Computed values

Compound & Space group & Method & Magnetic moment per atom [Bohr magnetons per atom] \\
\hline
Ba₄CoO₅ & No. 63 & r2SCAN+U & 0.00 \\
Li₂SrSiS₄ & No. 121 & r2SCANh & 0.00 \\